Relaxed structures from a DFT study of interstitial C near the interface of SiO2 on 4H-SiC(1-100)

They can include metastable forms and reference structures, such as a clean host or a free molecule. Learned potentials proposed many of the starting structures, and made any amorphous part.

A periodic cell (C81H4O69Si112, charge +1, net moment 1 μB), relaxed in r2SCAN:
266
Lattice="12.3112 0 0 0 10.0772 0 -0.1149 0.7693 25.09" pbc="T T T"
Si 7.628 5.177 0.164
Si 4.522 5.266 0.174
C 7.766 7.095 0.19
C 1.494 7.162 0.238
C 4.593 7.174 0.155
H 2.994 10.024 0.219
Si 10.773 5.14 0.335
Si 1.489 5.28 0.322
C 10.756 7.033 0.373
C 6.082 4.59 1.046
Si 6.152 7.757 1.036
Si 3.031 2.781 1.131
C 9.162 4.538 1.092
Si 3.049 7.753 1.146
C 9.223 9.637 1.124
C 6.156 9.656 1.092
Si 0.022 2.657 1.172
Si 6.088 2.717 1.15
Si 9.193 2.693 1.191
C 0.001 4.534 1.18
C 3.041 4.668 1.192
Si 9.231 7.738 1.197
Si 12.301 7.753 1.188
C 3.04 9.621 1.236
C 12.288 9.635 1.205
Si 7.675 0.202 2.023
C 4.559 2.101 2.012
C 7.639 2.089 2.025
C 10.752 2.077 2.039
Si 1.518 0.191 2.093
Si 4.577 0.204 2.053
Si 10.762 0.184 2.084
C 1.547 2.084 2.056
C 6.15 7.126 2.838
Si 6.114 5.224 2.875
Si 9.189 5.206 2.903
C 3.056 7.133 2.925
C 9.214 7.104 2.939
C 12.296 7.1 2.944
Si 3.05 5.247 2.957
Si 12.292 5.201 2.954
Si 1.524 2.709 3.834
Si 4.577 2.714 3.811
Si 7.658 2.707 3.813
Si 10.748 2.703 3.822
C 1.518 4.596 3.847
C 4.594 4.603 3.804
C 7.651 4.594 3.784
C 10.732 4.589 3.805
Si 1.519 7.744 3.84
Si 4.606 7.748 3.788
Si 7.669 7.739 3.798
Si 10.756 7.728 3.835
C 1.509 9.631 3.85
C 4.607 9.638 3.809
C 7.674 9.63 3.789
C 10.744 9.62 3.834
Si 3.056 0.186 4.718
Si 6.14 0.189 4.699
Si 9.206 0.183 4.712
Si 12.284 0.185 4.731
C 3.054 2.081 4.708
C 6.125 2.082 4.68
C 9.204 2.08 4.696
C 12.283 2.081 4.704
Si 1.51 5.227 5.625
Si 4.593 5.228 5.588
Si 7.664 5.228 5.579
Si 10.74 5.225 5.594
C 1.515 7.12 5.613
C 4.602 7.125 5.569
C 7.67 7.123 5.572
C 10.75 7.116 5.602
Si 3.049 2.708 6.482
Si 6.132 2.706 6.459
Si 9.211 2.707 6.485
Si 12.276 2.708 6.486
C 3.058 4.597 6.496
C 6.127 4.594 6.458
C 9.206 4.596 6.473
C 12.269 4.597 6.495
Si -0.029 7.742 6.507
Si 3.063 7.742 6.489
Si 6.139 7.747 6.471
Si 9.21 7.745 6.484
C 3.055 9.631 6.485
C 6.141 9.635 6.467
C 9.213 9.634 6.483
C 12.28 9.631 6.498
C 4.597 2.08 7.326
C 7.669 2.082 7.348
C 1.498 2.082 7.357
C 10.749 2.09 7.39
Si 1.509 10.264 7.38
Si 4.598 10.262 7.357
Si 7.677 10.266 7.368
Si 10.749 10.268 7.394
Si 6.126 5.227 8.235
C 6.147 7.12 8.238
Si 3.057 5.225 8.288
Si 9.21 5.231 8.262
Si 12.263 5.228 8.285
C -0.036 7.12 8.287
C 3.065 7.119 8.27
C 9.212 7.125 8.259
Si 1.489 2.7 9.133
Si 4.598 2.707 9.085
Si 7.667 2.71 9.124
C 1.491 4.59 9.15
C 7.659 4.598 9.095
Si 4.625 7.734 9.145
C 4.602 9.618 9.12
C 7.684 9.636 9.139
Si 10.752 2.716 9.188
C 4.612 4.596 9.166
C 10.728 4.608 9.208
Si 1.516 7.745 9.157
Si 7.678 7.751 9.151
Si 10.731 7.751 9.184
C 1.504 9.632 9.155
C 10.755 9.64 9.171
C 3.055 2.05 9.914
C 6.114 2.073 9.961
C 9.198 2.083 10.022
Si 3.064 10.23 10.011
Si 6.133 10.267 9.997
Si 9.218 10.277 10.049
C -0.015 2.101 10.108
Si -0.023 10.274 10.086
Si 7.649 5.238 10.847
Si 1.485 5.238 10.922
C 1.52 7.129 10.933
C 4.666 7.116 10.929
C 7.683 7.137 10.933
Si 4.65 5.223 10.986
Si 10.72 5.261 11.021
C 10.713 7.154 10.992
Si 3.038 2.702 11.617
Si 6.069 2.68 11.718
C 3.036 4.591 11.748
Si 9.211 2.69 11.799
C 9.123 4.566 11.777
Si 3.112 7.7 11.78
Si -0.029 7.768 11.811
Si 6.175 7.804 11.831
C 3.077 9.571 11.794
C 6.141 9.678 11.763
C 9.222 9.697 11.838
Si -0.014 2.757 11.932
C 6.209 4.553 11.859
C -0.044 4.653 11.928
Si 9.177 7.82 11.877
C -0.019 9.63 11.882
C 4.518 2.092 12.595
C 7.605 2.12 12.635
C 1.613 2.05 12.652
C 10.736 2.091 12.718
Si 1.57 10.221 12.692
Si 4.594 10.279 12.656
Si 7.65 10.332 12.677
Si 10.762 10.295 12.793
O 8.698 4.949 13.148
O 3.282 6.931 13.237
O 12.24 7.111 13.314
Si 7.155 4.453 13.528
Si 2.991 5.338 13.458
O 6.382 7.493 13.458
O 8.973 7.564 13.509
Si 0.081 5.512 13.616
H 10.666 2.482 13.744
O 7.309 2.839 13.888
O 2.124 2.522 13.953
Si 3.768 2.776 14.131
H 4.63 9.819 14.06
O 1.561 5.249 14.198
O 1.724 9.703 14.22
O 7.609 9.721 14.191
O 4.006 4.405 14.329
Si 7.652 8.091 14.335
O 10.819 9.831 14.365
O 11.374 5.096 14.797
O 6.649 5.129 14.871
O 4.2 2.081 15.499
Si 1.753 9.002 15.673
O 2.78 7.74 15.778
O 7.641 7.814 15.93
Si 11.179 9.423 15.895
O 0.225 8.53 15.972
Si 11.324 4.704 16.364
Si 6.104 5.171 16.389
O 10.997 3.12 16.463
O 5.075 6.425 16.464
O 9.941 8.695 16.608
O 2.271 10.115 16.747
O 11.502 0.633 16.8
Si 4.189 2.85 16.925
Si 3.988 7.537 16.856
O 5.478 3.797 16.969
O 2.944 3.871 17.091
O 0.44 4.95 17.132
O 10.118 5.492 17.08
O 4.615 9.042 17.117
Si 8.489 8.368 17.232
O 7.413 5.278 17.286
Si 11.68 2.053 17.468
O 0.917 2.442 17.723
Si 3.571 10.168 17.726
Si 1.52 3.944 17.831
O 4.159 1.588 17.949
O 7.75 9.661 17.945
Si 8.797 5.564 18.008
O 3.288 7.107 18.263
O 8.659 7.171 18.352
O 11.007 2.16 18.932
O 8.914 4.401 19.159
O 3.151 9.615 19.197
O 1.791 4.354 19.372
Si 7.993 10.242 19.468
Si 3.291 8.043 19.585
O 9.56 9.823 19.614
O 7.87 1.824 19.767
Si 8.559 3.279 20.298
O 4.737 7.835 20.28
O 11.628 8.146 20.321
Si 11.266 2.17 20.528
O 2.009 7.628 20.453
O 6.99 9.365 20.463
Si 10.65 9.392 20.716
Si 1.188 4.344 20.866
O 11.528 0.645 21.032
O 0.186 3.083 21.022
O 9.884 2.793 21.11
O 0.355 5.732 21.073
Si 0.547 7.342 21.056
Si 6.083 8.145 21.1
O 6.889 6.74 21.283
O 7.768 4.214 21.419
O 2.424 4.145 21.939
O 9.662 9.012 21.945
Si 7.768 5.677 22.149
O 9.207 6.457 22.376
O 0.502 7.915 22.564
O 5.568 8.543 22.592
O 2.908 8.674 23.007
Si 9.376 7.923 23.064
C 8.078 0.882 23.195
O 6.871 0.962 23.194
Si 2.739 4.504 23.483
Si 1.402 8.71 23.622
Si 4.379 8.867 23.615
O 4.094 5.414 23.75
O 7.281 5.474 23.699
O 0.969 10.296 23.718
O 10.742 0.881 23.875
O 1.46 5.421 23.908
O 8.008 8.37 23.911
O 4.515 10.51 23.853
H 10.733 5.503 24.011
O 10.637 8.153 24.055
Si 12.197 1.048 24.59
Si 5.74 1.161 24.571
Si 9.34 1.178 24.582
O 2.874 3.261 24.57
O 5.864 2.756 24.73
O 0.036 2.672 24.78
O 9.081 2.775 24.767

A periodic cell (C81H4O69Si112, charge +1, net moment 1 μB), relaxed in r2SCAN:
266
Lattice="12.3112 0 0 0 10.0772 0 -0.1149 0.7693 25.09" pbc="T T T"
Si 4.549 5.285 0.145
C 4.638 7.198 0.092
Si 7.668 5.157 0.202
C 7.769 7.078 0.247
C 1.491 7.19 0.223
H 3.052 10.046 0.155
Si 1.498 5.301 0.296
Si 10.768 5.14 0.365
C 10.773 7.03 0.365
C 6.1 4.593 1.04
Si 6.108 2.702 1.125
Si 3.043 2.794 1.109
Si 3.075 7.776 1.09
Si 6.156 7.781 1.061
C 6.182 9.663 1.137
Si 0.001 2.66 1.159
Si 9.211 2.716 1.247
C 0.013 4.545 1.173
C 9.18 4.556 1.153
C 3.057 4.689 1.17
Si -0.004 7.778 1.19
Si 9.244 7.779 1.2
C 3.061 9.644 1.178
C 9.213 9.672 1.173
C 12.246 9.653 1.189
Si 1.517 0.207 2.031
Si 4.606 0.216 2.009
C 1.548 2.1 2.026
C 4.567 2.116 1.999
Si 7.675 0.203 2.079
Si 10.742 0.202 2.102
C 7.648 2.098 2.058
C 10.765 2.094 2.084
Si -0.009 5.214 2.947
Si 6.124 5.233 2.87
Si 9.2 5.23 2.928
Si 3.064 5.265 2.932
C -0.01 7.115 2.942
C 6.15 7.133 2.855
C 9.227 7.128 2.944
C 3.071 7.154 2.893
Si 1.531 2.719 3.811
Si 4.585 2.723 3.792
Si 7.665 2.719 3.823
Si 10.761 2.717 3.84
C 1.532 4.609 3.835
C 4.601 4.613 3.798
C 7.659 4.609 3.799
C 10.747 4.606 3.819
Si 10.766 7.749 3.841
Si 1.534 7.761 3.815
Si 4.609 7.768 3.78
Si 7.671 7.754 3.807
C 1.518 9.648 3.813
C 7.682 9.639 3.837
C 4.61 9.655 3.794
C 10.752 9.635 3.855
Si -0.013 0.198 4.72
Si 3.063 0.198 4.693
Si 6.136 0.201 4.702
Si 9.216 0.196 4.731
C -0.01 2.095 4.71
C 3.06 2.093 4.696
C 6.126 2.094 4.686
C 9.214 2.093 4.714
Si 1.522 5.238 5.61
Si 4.602 5.24 5.577
Si 7.672 5.239 5.583
Si 10.753 5.238 5.598
C 1.528 7.133 5.599
C 4.609 7.136 5.566
C 7.682 7.131 5.581
C 10.761 7.127 5.609
Si -0.018 2.718 6.483
Si 3.056 2.717 6.468
Si 6.137 2.716 6.455
Si 9.221 2.717 6.488
C -0.027 4.607 6.496
C 3.067 4.607 6.491
C 6.133 4.604 6.461
C 9.218 4.606 6.48
Si -0.015 7.754 6.499
Si 3.071 7.754 6.48
Si 6.144 7.758 6.467
Si 9.22 7.756 6.487
C -0.015 9.641 6.494
C 3.061 9.642 6.474
C 6.145 9.644 6.474
C 9.225 9.643 6.5
C 4.602 2.089 7.326
C 1.512 2.09 7.357
C 7.677 2.091 7.351
C 10.763 2.098 7.392
Si 1.521 10.272 7.374
Si 4.602 10.271 7.353
Si 7.683 10.275 7.369
Si 10.764 10.275 7.393
Si 6.135 5.236 8.23
C 6.158 7.127 8.237
Si -0.033 5.236 8.279
Si 3.067 5.233 8.278
Si 9.221 5.239 8.259
C -0.023 7.128 8.284
C 3.075 7.127 8.266
C 9.224 7.131 8.263
Si 1.502 2.707 9.126
Si 4.605 2.715 9.078
Si 7.676 2.718 9.118
C 1.503 4.596 9.149
C 7.669 4.604 9.097
Si 4.635 7.742 9.139
Si 7.688 7.758 9.147
C 4.611 9.626 9.121
C 7.694 9.643 9.142
Si 10.768 2.721 9.18
C 4.622 4.603 9.166
C 10.74 4.612 9.21
Si 1.527 7.751 9.154
Si 10.745 7.756 9.181
C 1.516 9.638 9.154
C 10.771 9.645 9.173
C 3.066 2.054 9.914
C 6.124 2.078 9.959
C 9.21 2.086 10.02
Si 3.073 10.235 10.012
Si 6.143 10.271 9.996
Si 9.232 10.278 10.047
C -0.002 2.104 10.108
Si -0.009 10.276 10.087
Si 7.658 5.247 10.841
Si 1.497 5.243 10.918
C 1.532 7.132 10.931
C 4.679 7.123 10.924
C 7.694 7.141 10.931
Si 4.657 5.23 10.98
Si 10.738 5.263 11.015
C 10.725 7.153 10.989
Si 3.049 2.709 11.611
Si 6.073 2.686 11.706
C 3.047 4.594 11.744
Si 9.235 2.687 11.784
C 9.126 4.566 11.784
Si 3.123 7.703 11.775
Si -0.016 7.767 11.812
Si 6.187 7.806 11.83
C 3.088 9.575 11.796
C 6.154 9.684 11.765
C 9.237 9.696 11.838
Si -0.002 2.761 11.924
C 6.221 4.556 11.859
C -0.033 4.653 11.929
Si 9.19 7.819 11.873
C -0.006 9.63 11.883
C 4.528 2.095 12.589
C 7.612 2.116 12.642
C 1.626 2.054 12.651
C 10.744 2.087 12.719
Si 1.579 10.226 12.697
Si 4.605 10.281 12.659
Si 7.669 10.32 12.684
Si 10.778 10.289 12.801
O 8.719 4.934 13.151
O 3.304 6.925 13.221
O -0.06 7.109 13.312
Si 7.162 4.462 13.522
Si 3.004 5.338 13.456
O 6.396 7.484 13.454
O 8.986 7.55 13.501
Si 0.092 5.512 13.621
H 10.676 2.482 13.743
O 2.132 2.528 13.946
O 7.353 2.837 13.871
Si 3.777 2.775 14.129
H 4.643 9.824 14.062
O 1.576 5.25 14.194
O 1.73 9.745 14.231
O 7.627 9.704 14.194
O 4.02 4.401 14.323
Si 7.668 8.072 14.339
O 10.833 9.828 14.369
O 11.385 5.09 14.796
O 6.661 5.107 14.871
O 4.225 2.053 15.475
O 2.806 7.735 15.672
Si 1.772 8.991 15.662
O 7.657 7.773 15.924
O 0.249 8.502 15.944
Si 11.197 9.383 15.895
O 11.049 3.057 16.399
Si 11.344 4.651 16.355
Si 6.11 5.139 16.393
O 5.065 6.375 16.435
O 9.971 8.61 16.573
O 11.5 0.575 16.833
Si 3.978 7.501 16.781
O 2.29 10.057 16.78
Si 4.213 2.802 16.915
O 5.5 3.753 16.956
O 4.637 8.99 17.049
O 2.964 3.818 17.059
O 0.459 4.897 17.121
O 10.125 5.396 17.09
Si 8.525 8.307 17.229
O 7.42 5.253 17.28
Si 11.703 2.015 17.454
O 0.945 2.39 17.703
Si 3.622 10.105 17.724
Si 1.547 3.893 17.815
O 4.195 1.535 17.926
O 7.814 9.609 17.932
Si 8.805 5.497 18.021
O 3.175 7.087 18.135
O 8.699 7.11 18.346
O 11.023 2.187 18.905
O 8.888 4.337 19.168
O 3.285 9.531 19.204
O 1.846 4.306 19.347
Si 3.437 7.932 19.497
Si 8.054 10.158 19.473
O 9.639 9.76 19.59
O 7.915 1.737 19.766
O 4.992 7.606 19.834
O 11.891 8.2 20.201
Si 8.566 3.196 20.311
O 7.038 9.262 20.421
Si 11.299 2.174 20.503
O 2.27 7.538 20.53
Si 10.808 9.355 20.63
Si 1.236 4.341 20.841
O 11.605 0.65 20.97
O 0.2 3.111 20.998
O 0.448 5.757 21.014
Si 0.737 7.354 21.012
Si 6.096 8.011 20.956
O 9.913 2.755 21.105
O 6.948 6.66 21.305
O 7.763 4.112 21.435
O 2.454 4.137 21.926
O 9.906 8.834 21.857
Si 7.833 5.581 22.134
O 9.331 6.289 22.244
O 5.076 8.284 22.189
O 0.637 7.916 22.521
Si 9.563 7.743 22.947
O 7.157 8.784 23.208
O 2.89 9.086 23.184
Si 2.757 4.504 23.469
Si 4.46 8.94 23.512
Si 1.373 8.815 23.63
O 4.116 5.404 23.739
O 7.403 5.476 23.717
O 0.718 10.315 23.663
O 5.031 10.477 23.655
O 10.49 0.885 23.877
O 7.678 1.013 23.868
O 1.477 5.43 23.889
C 7.932 8.172 23.915
H 10.688 5.501 24.041
O 10.712 8.116 24.055
Si 6.177 1.131 24.524
Si 11.975 1.058 24.559
Si 9.096 1.271 24.605
O 2.861 3.264 24.558
O 5.935 2.737 24.738
O -0.094 2.674 24.768
O 9.141 2.886 24.824

A periodic cell (C81H4O69Si112, charge +2), relaxed in r2SCAN:
266
Lattice="12.3112 0 0 0 10.0772 0 -0.1149 0.7693 25.09" pbc="T T T"
Si 7.632 5.185 0.148
C 4.608 7.18 0.145
Si 4.525 5.263 0.168
C 7.761 7.109 0.199
C 1.508 7.173 0.235
H 2.991 10.042 0.214
Si 10.778 5.15 0.32
Si 1.495 5.286 0.318
C 10.757 7.045 0.36
C 6.09 4.598 1.04
Si 3.032 2.792 1.132
C 9.163 4.547 1.081
Si 6.15 7.732 1.065
Si 3.057 7.754 1.143
C 9.206 9.635 1.125
Si 0.026 2.67 1.168
Si 6.112 2.74 1.174
Si 9.193 2.708 1.199
C 0.002 4.545 1.173
C 3.047 4.675 1.19
Si 9.234 7.73 1.206
Si -0.006 7.757 1.181
C 3.05 9.629 1.229
C 6.143 9.631 1.177
C 12.288 9.642 1.197
C 4.568 2.104 2.006
C 7.646 2.096 2.038
C 10.753 2.083 2.03
Si 1.516 0.199 2.094
Si 4.544 0.212 2.122
Si 7.681 0.213 2.06
Si 10.771 0.192 2.093
C 1.551 2.091 2.052
Si 6.118 5.223 2.889
Si 9.192 5.209 2.907
C 3.062 7.139 2.921
C 6.148 7.121 2.854
C 9.214 7.108 2.942
C 12.297 7.107 2.936
Si 12.294 5.207 2.954
Si 3.052 5.251 2.96
Si 1.525 2.716 3.838
Si 4.58 2.721 3.827
Si 7.664 2.713 3.833
Si 10.75 2.709 3.827
C 1.519 4.602 3.844
C 4.595 4.605 3.806
C 7.655 4.597 3.787
C 10.734 4.593 3.802
Si 1.519 7.747 3.841
Si 4.603 7.743 3.806
Si 7.672 7.738 3.812
Si 10.76 7.73 3.839
C 1.511 9.636 3.846
C 4.601 9.635 3.842
C 7.677 9.632 3.805
C 10.742 9.623 3.833
Si 3.046 0.191 4.741
Si 6.143 0.193 4.722
Si 9.211 0.187 4.728
Si 12.285 0.19 4.737
C 3.055 2.084 4.709
C 6.127 2.084 4.685
C 9.209 2.083 4.7
C 12.285 2.085 4.702
Si 1.511 5.23 5.63
Si 4.594 5.23 5.6
Si 7.667 5.231 5.59
Si 10.741 5.228 5.6
C 1.517 7.123 5.61
C 4.602 7.125 5.577
C 7.672 7.125 5.578
C 10.752 7.12 5.601
Si 3.049 2.711 6.492
Si 6.133 2.71 6.473
Si 9.214 2.711 6.497
Si 12.277 2.712 6.493
C 3.057 4.6 6.497
C 6.129 4.596 6.462
C 9.208 4.599 6.475
C 12.271 4.6 6.494
Si -0.028 7.745 6.512
Si 3.061 7.743 6.499
Si 6.14 7.748 6.482
Si 9.213 7.748 6.493
C -0.031 9.634 6.497
C 3.052 9.633 6.495
C 6.142 9.636 6.477
C 9.215 9.636 6.489
C 4.597 2.082 7.33
C 1.499 2.084 7.358
C 7.671 2.084 7.352
C 10.751 2.092 7.393
Si 1.506 10.267 7.391
Si 4.598 10.265 7.369
Si 7.679 10.268 7.381
Si 10.751 10.271 7.403
Si 6.127 5.229 8.245
C 6.148 7.121 8.242
Si 3.057 5.227 8.296
Si 9.211 5.233 8.27
Si 12.264 5.23 8.292
C -0.035 7.123 8.287
C 3.065 7.12 8.273
C 9.214 7.127 8.261
Si 1.489 2.703 9.14
Si 4.599 2.709 9.094
Si 7.668 2.713 9.134
C 7.66 4.599 9.1
C 4.603 9.62 9.125
C 7.685 9.638 9.145
Si 10.753 2.719 9.197
C 1.492 4.592 9.152
C 4.612 4.598 9.169
C 10.729 4.61 9.211
Si 1.516 7.747 9.164
Si 4.625 7.736 9.151
Si 7.68 7.753 9.157
Si 10.733 7.754 9.19
C 1.503 9.634 9.16
C 10.757 9.643 9.174
C 3.056 2.052 9.918
C 6.114 2.075 9.965
C 9.199 2.085 10.027
Si 3.064 10.232 10.018
Si 6.134 10.268 10.005
C -0.014 2.103 10.111
Si -0.023 10.276 10.093
Si 9.219 10.279 10.057
Si 1.486 5.24 10.928
Si 7.649 5.24 10.855
C 1.52 7.13 10.936
C 4.666 7.116 10.93
C 7.684 7.138 10.934
Si 4.651 5.224 10.993
Si 10.72 5.263 11.028
C 10.714 7.156 10.992
Si 3.039 2.703 11.623
Si 6.069 2.68 11.727
Si 9.211 2.691 11.807
C 3.037 4.592 11.751
C 9.122 4.567 11.783
Si 3.113 7.702 11.784
Si -0.029 7.77 11.816
Si 6.175 7.804 11.831
C 3.077 9.572 11.797
C 6.141 9.678 11.767
C 9.223 9.698 11.842
Si -0.014 2.76 11.937
C 6.209 4.554 11.864
C -0.043 4.655 11.93
Si 9.179 7.822 11.877
C -0.019 9.632 11.884
C 4.517 2.092 12.601
C 7.605 2.119 12.642
C 1.612 2.052 12.654
C 10.736 2.093 12.722
Si 1.57 10.225 12.693
Si 4.594 10.278 12.662
Si 7.651 10.33 12.684
Si 10.764 10.298 12.797
O 8.697 4.947 13.155
O 3.285 6.93 13.237
O 12.237 7.111 13.317
Si 7.154 4.452 13.536
Si 2.992 5.339 13.464
O 6.381 7.483 13.454
O 8.977 7.558 13.505
Si 0.081 5.513 13.618
H 10.668 2.483 13.748
O 7.306 2.838 13.894
O 2.12 2.526 13.954
Si 3.764 2.775 14.139
H 4.629 9.815 14.065
O 1.561 5.253 14.201
O 1.725 9.71 14.219
O 7.609 9.709 14.194
O 4.004 4.403 14.337
Si 7.653 8.078 14.327
O 10.826 9.837 14.368
O 11.373 5.087 14.793
O 6.645 5.127 14.879
O 4.187 2.074 15.506
Si 1.76 9.001 15.667
O 2.792 7.743 15.758
O 7.64 7.783 15.918
Si 11.185 9.411 15.893
O 0.235 8.526 15.97
Si 11.322 4.688 16.357
Si 6.097 5.159 16.396
O 10.997 3.103 16.456
O 5.067 6.41 16.487
O 9.951 8.658 16.586
O 2.276 10.11 16.746
O 11.484 0.61 16.827
Si 4.186 2.837 16.934
Si 3.977 7.525 16.854
O 5.476 3.782 16.974
O 2.942 3.858 17.115
O 0.435 4.934 17.131
O 10.115 5.474 17.074
O 4.613 9.022 17.141
Si 8.498 8.344 17.204
O 7.405 5.262 17.299
Si 11.673 2.04 17.468
O 0.909 2.426 17.733
Si 3.569 10.158 17.732
Si 1.511 3.93 17.835
O 7.764 9.656 17.89
O 4.165 1.574 17.958
Si 8.796 5.555 18
O 3.232 7.099 18.243
O 8.66 7.162 18.343
O 10.994 2.163 18.934
O 8.922 4.395 19.16
O 3.132 9.608 19.202
O 1.761 4.346 19.382
Si 7.975 10.226 19.41
Si 3.245 8.031 19.564
O 9.537 9.805 19.611
O 7.856 1.809 19.735
Si 8.552 3.264 20.275
O 4.693 7.792 20.256
O 1.962 7.634 20.445
O 11.555 8.114 20.406
O 6.96 9.323 20.381
Si 11.253 2.16 20.525
Si 10.61 9.398 20.733
Si 1.168 4.332 20.875
O 0.158 3.078 21.046
Si 6.065 8.098 21.023
O 11.514 10.71 21.033
O 9.849 2.738 21.117
O 0.34 5.72 21.11
Si 0.52 7.329 21.081
O 6.877 6.698 21.215
O 7.781 4.199 21.422
O 2.414 4.127 21.943
O 9.582 9.118 21.985
Si 7.76 5.677 22.119
O 7.273 1.016 22.43
O 9.171 6.515 22.361
O 5.593 8.479 22.541
O 0.53 7.909 22.59
O 2.94 8.744 23.02
C 8.124 0.889 23.148
Si 9.332 7.967 23.067
Si 2.742 4.498 23.476
Si 1.426 8.728 23.624
Si 4.438 8.831 23.578
O 4.097 5.414 23.745
O 7.279 5.49 23.681
O 0.972 10.312 23.712
O 4.707 10.503 23.734
O 10.735 0.903 23.873
O 1.466 5.412 23.913
O 7.972 8.426 23.932
H 10.732 5.518 23.994
O 10.605 8.181 24.045
Si -0.104 1.062 24.586
Si 9.374 1.195 24.636
O 2.902 3.254 24.571
O 5.921 2.732 24.725
Si 5.56 1.191 24.799
O 0.037 2.685 24.774
O 9.036 2.767 24.768
